{"formula": "W4Se2STe5", "sg": "Cm", "xc": "r2SCAN+rVV10", "volume [Å^3/atom]": 23.8}
{"formula": "PTe", "sg": "C2/m, no. 12", "xc": "rVV10", "remark": "doubtful: the cell's symmetry or starting geometry may have kept it from a lower structure", "volume [Å^3/atom]": 25.4}